First-principles data

1. a free-standing (111) film of 5 cation layers cut from cubic P-43m ZrO2, at +3% biaxial strain, bare, held to its symmetry: PBEsol on r2SCAN+rVV10 geometries (remark: not checked against measurements; keeps its phase only while its symmetry is held) specific surface energy (mean of both faces, relative to the equally strained crystal) 1.34 J m-2, energy above the unstrained bulk P21/c phase 556.0 meV per cation, E<sub>vac</sub> at the face with positive polarisation charge referenced to E<sub>vac</sub> at the face with negative polarisation charge 0.09 eV
2. Ga vacancy near the interface of Al2O3 on GaN(0001), 4.2 Å into the GaN from interface 2, the N face, (000-1), of GaN against Al2O3, at a site bonded to 4 N: r²SCAN (remark: one site in one model; a broken-symmetry spin state; the same calculation in HSE06 missed its lab check) U_eff = E(q+1) + E(q−1) − 2E(q) at q = 0 0.91 eV
3. free-standing wurtzite (P6_3mc) GaN(0001) slab with 10 cation layers, 2×2 cell, with 3 × (F⁻ added on the positive face and H⁺ added on the negative face) per 35 Å² cell: PBEsol on r2SCAN+rVV10 geometries (remark: not checked against measurements) specific surface energy (mean of both faces, relative to the crystal and free HF at 0 K) 0.17 J m-2, relative energy (bulk P63mc wurtzite plus free HF at 0 K set to zero) 18.5 meV per cation, ΔE<sub>rxn</sub> per pair of charges added to the faces (clean-slab reference, HF consumed, exothermic if negative) -4.344 eV
4. amorphous phase of In-Ga-Zn-O with 5:1:6 cation stoichiometry, Zn atom (bonded to 4 O at 1.88 to 2.07 Å), defect-free, quenched sample 4: LAK on r2SCAN geometries (remark: such values missed their lab check; a learned potential made the glass) ⁶⁷Zn quadrupolar coupling constant C_Q -26.3 MHz
5. Ni(111) with adsorbed CHOH: rev-vdW-DF2 (remark: this method missed its lab check) formation energy referenced to gas-phase CH<sub>4</sub>, H<sub>2</sub>O and H<sub>2</sub> 1.41 eV
6. an adlayer of NH on Rh(211), 1.07 nm² cell: r2SCAN+rVV10//rev-vdW-DF2 (remark: the slab's lower magnetic state isn't used) mean energy of formation per adsorbate from NH<sub>3</sub>(g) and H<sub>2</sub>(g) at 13.1 per nm² 0.42 eV, mean energy of formation per adsorbate from NH<sub>3</sub>(g) and H<sub>2</sub>(g) at 15.0 per nm² 0.52 eV, mean energy of formation per adsorbate from NH<sub>3</sub>(g) and H<sub>2</sub>(g) at 16.9 per nm² 0.67 eV
7. Ir(111) with adsorbed SiF<sub>3</sub>: rev-vdW-DF2 (remark: this method missed its lab check) formation energy referenced to gas-phase HF, SiH<sub>4</sub> and H<sub>2</sub> -5.14 eV
8. amorphous InGaZnO<sub>4</sub> with a low mass density of 4.75 g cm⁻³, In atom (bonded to 6 O at 2.14 to 2.29 Å), defect-free, quenched sample 8: r2SCAN with semicore states (remark: such values missed their lab check, which had only other elements; a learned potential made the glass; the sign means little, as η is near 1) ¹¹⁵In quadrupole coupling C_Q (eQV_zz/h) 150 MHz
9. P42/nmc tetragonal ZrO<sub>2</sub>, Bi on 6.25% of cation sites, compensating O vacancies on 1.56% of O sites, stress-free, one quasi-random Zr30Bi2O63 cell: r2SCAN+rVV10 mean q<sub>B</sub>(Bi) 1.98 e, mean q<sub>B</sub>(Zr) 2.69 e, mean q<sub>B</sub>(O) -1.35 e
10. P42/nmc tetragonal Hf<sub>0.5</sub>Zr<sub>0.5</sub>O<sub>2</sub>, Co on 9.38% of cation sites, compensating O vacancies on 4.69% of O sites, stress-free, one quasi-random Zr15Hf14Co3O61 cell: LDA (remark: the same calculation in r2SCAN+rVV10 missed its lab check) energy above the polar orthorhombic phase (Pca2_1) -36.7 meV per formula unit
11. an adatom of H on free-standing monolayer 2H-WS2: HSE06 (remark: not checked against measurements) binding energy of the free neutral atom to the sheet (positive if bound) 0.33 eV
12. HfO<sub>2</sub> in the monoclinic P21/c phase with cation-site fractions of 12.5% Gd and 6.25% Si and a compensating O-site vacancy fraction of 3.12%, stress-free, one quasi-random Hf26Gd4Si2O62 cell: r2SCAN+rVV10 monoclinic angle 100.1 deg, cell volume divided by the number of cation sites 35.35 Å³
13. monoclinic HfO2 (space group P21/c), W on Hf's site, in its lowest form at each charge: DD-r2SCAN (remark: the supercell may bias an open shell's anisotropy; not checked against measurements) lowest diagonal component of the elastic dipole tensor in its principal axes, for charge state +1 and a Fermi level at the valence band edge (positive if it swells the crystal) -10.5 eV, P<sub>2</sub> (principal elastic dipole components ordered P<sub>1</sub> ≤ P<sub>2</sub> ≤ P<sub>3</sub>, positive = expansive), q = +1, E<sub>F</sub> = E<sub>VBM</sub> -5.1 eV, largest principal value of the elastic dipole tensor in charge state +1 with the Fermi level at the VBM (positive for lattice expansion) -3.8 eV
14. diamond-cubic Ge (space group Fd-3m), Ru migration by the interstitial mechanism, path: the lowest for long-range travel, charge 0: DD-r2SCAN (remark: the same calculation in r2SCAN missed its lab check) minimum eigenvalue of ΔP<sub>ij</sub> = P<sub>ij</sub>(saddle) − ⟨P<sub>ij</sub>(ground state)⟩, averaged over orientations, P being the elastic dipole tensor (positive for expansion) 1.8 eV, intermediate principal value of the saddle-point elastic dipole tensor relative to the orientation-averaged ground state (positive = expansive) 2.9 eV, largest principal value of the saddle-point elastic dipole tensor relative to the orientationally averaged ground-state dipole tensor (positive for lattice expansion) 5.8 eV
15. loss of NCO from gas-phase SnH<sub>3</sub>(NCO)⁺ to form SnH<sub>3</sub>⁺: ωB97M-V//ωB97X-D3(BJ) (remark: not checked against measurements) ΔE<sub>diss</sub>(0 K) 1.34 eV
16. Si(100)-(2×1), with one Br on each dimer atom, one impact of a neutral 25 eV Ar atom, incident along the normal, aimed at a point 0.1 Å from the highest Si atom, on a line that passes 0.77 Å from Br 2.1 Å above the top and 0.10 Å from Si at the top, slab at 0 K: PBEsol on r2SCAN geometries (remark: not checked against measurements; one trajectory, not a mean) net energy change of the relaxed slab plus any departed species at rest, relative to the pristine slab and the free projectile 3.24 eV
17. clean Si(001)-2×1, with its top layer of Ge, reaction In (adatom) + Ge (top layer) → In (top layer) + Ge (adatom) (an adatom's exchange into the top layer), 2.36 nm² cell: r2SCAN+rVV10 (remark: not checked against measurements; its electronic state is in doubt) activation barrier 1.58 eV, reverse barrier 0.48 eV
18. HCl adsorbed on hydroxylated hexagonal La2O3(0001), with 10.0 OH per nm², coverage 0.83 per nm², intact: rev-vdW-DF2//r2SCAN+rVV10 (remark: not checked against measurements; one of several forms of this termination; the surface is metastable, as it has a lower form; at best metastable, as a reacted form is lower in r2SCAN+rVV10) adsorption energy E<sub>ads</sub> (negative = exothermic) -0.16 eV
19. rocksalt yttrium monoselenide (space group Fm-3m, cubic): PBEsol + Boltzmann transport with electron-phonon scattering (remark: the same calculation in r2SCAN missed its lab check; the lattice has imaginary phonons at 295 K in one or more functionals; the phonons aren't converged) phonon-limited electrical resistivity at 295 K 27.8 μΩ·cm, phonon-limited electron mean free path at 295 K, calculated as ρλ divided by the phonon-limited resistivity 3.75 nm
20. the gas-phase dissociation YI → Y + I: r2SCAN-D4//ωB97X-D3(BJ) (remark: not checked against measurements; includes a large, rough spin-orbit shift; an atom's spin-orbit lowering may be too small) bond dissociation energy (BDE) at 0 K 3.41 eV
21. Ru(0001) with one Ru atom 4.2 Å below the surface replaced by O, O relaxes off the site: BEEF-vdW on rescaled rev-vdW-DF2 geometries (remark: the same calculation in rev-vdW-DF2 missed its lab check on pure metals) substitution energy of O for Ru (O referenced to gas-phase H<sub>2</sub>O minus H<sub>2</sub>, Ru to solid Ru) 3.85 eV
22. polar orthorhombic (Pca21) Hf0.5Zr0.5O2 with B on 12.5% of the cation sites and compensating vacancies on 3.12% of the O sites, stress-free, one quasi-random Hf14Zr14B4O62 cell, uniform polarization reversal with oxygen crossing the cation planes, through Pbcm: HSE06 on r2SCAN+rVV10 geometries (remark: not checked against measurements) transition-state energy for polarization switching, relative to the initial polar state 246.4 meV per formula unit
23. free pair of neutral silver and lanthanum atoms, lowest electronic state found, head-on collision, by centre-of-mass energy: scalar-relativistic ωB97M-V (remark: not checked against measurements) r<sub>min</sub> at 1000 eV 0.727 Å, r<sub>min</sub> at 3000 eV 0.527 Å
24. antipolar orthorhombic ZrO<sub>2</sub> (space group Pbca) in which gallium and scandium substitute for 6.25% and 6.25% of the cations, respectively, and 3.12% of the oxygen sites are left empty to compensate, stress-free, one quasi-random Zr28Ga2Sc2O62 cell: LDA (remark: not checked against measurements) smallest pseudocubic lattice constant 4.995 Å, b<sub>pc</sub> (a<sub>pc</sub> ≤ b<sub>pc</sub> ≤ c<sub>pc</sub>) 5.024 Å, longest pseudocubic lattice parameter 5.157 Å
25. AlBr<sub>3</sub>* → AlBr<sub>2</sub>* + Br* on Mo(321): RPBE//rev-vdW-DF2 (remark: no saddle, as the path falls straight to the products; a reactant or product has no intact minimum; further bonds break past the saddle) energy of the highest point on the proposed path relative to the gas-phase reactant -2.24 eV
26. gas-phase dissociation GaMe(SMe) → GaMe + SMe: ωB97M-V//ωB97X-D3(BJ) (remark: not checked against measurements) bond dissociation energy (BDE) at 0 K 1.74 eV
27. Si0.5Ge0.5(100)-(2×1), with one H on each dimer atom, reaction Si2H6 → SiH2(SiH3)* + H* (opening one of the surface's Si-Ge bonds), 1.22 nm² cell: rev-vdW-DF2//r2SCAN+rVV10 (remark: r2SCAN+rVV10 missed its lab check on barriers; one random arrangement of the alloy) activation barrier relative to the adsorbed state 1.87 eV, saddle-point energy relative to the isolated reactants 1.52 eV
28. gas-phase dissociative electron attachment e⁻ + MoCp2 → MoCp⁻ + Cp: ωB97M-V//ωB97X-D3(BJ) (remark: not checked against measurements) 0 K thermochemical threshold energy 4.49 eV
29. D024 Pt<sub>3</sub>Ti, r2SCAN structure: LAK a-axis ρ₀λ figure of merit in the constant-mean-free-path approximation 88.4 ×10⁻¹⁶ Ω m², c-axis ρ₀λ figure of merit in the constant-mean-free-path approximation 45.4 ×10⁻¹⁶ Ω m², ρλ (constant λ, from direction-averaged σ) 67.2 ×10⁻¹⁶ Ω m²
30. gaseous Ir(SiH3)(CO)3, name: tricarbonyl(silyl)iridium: binary-encounter-Bethe (BEB) theory on Hartree-Fock orbitals with an ωB97M-V threshold (remark: not checked against measurements; Hartree-Fock's electronic state may differ from DFT's) ionization rate constant K<sub>iz</sub> for Maxwellian electrons at T<sub>e</sub> = 2 eV 5e-16 m³/s, ionization rate constant K<sub>iz</sub> for Maxwellian electrons at T<sub>e</sub> = 3 eV 3.7e-15 m³/s, ionization rate constant K<sub>iz</sub> for Maxwellian electrons at T<sub>e</sub> = 5 eV 2.2e-14 m³/s, ionization rate constant K<sub>iz</sub> for Maxwellian electrons at T<sub>e</sub> = 10 eV 1.1e-13 m³/s
31. an interstitial N2 molecule in amorphous In-Ga-Zn oxide (In:Ga:Zn = 3:1:1), mean over sites beside voids, Fermi level at the conduction band minimum, against N2 gas: r²SCAN (remark: a learned potential made the glass; not checked against measurements; without dispersion) energy of formation for charge state 0 0.85 eV
32. gas-phase EI fragmentation SbOBr<sub>3</sub> + e⁻ → [SbOBr<sub>2</sub>]⁺ (rearrangement ion) + Br + 2e⁻: ωB97M-V//ωB97X-D3(BJ) (remark: not checked against measurements) 0 K thermochemical threshold energy 10.77 eV